Computed values

- Al3NP2 (C222), +2% uniaxial strain along [100]: DFT-PBEsol longest P–X distance (X = first-shell neighbor) 2.368 Å, mean transverse normal strain -0.652 %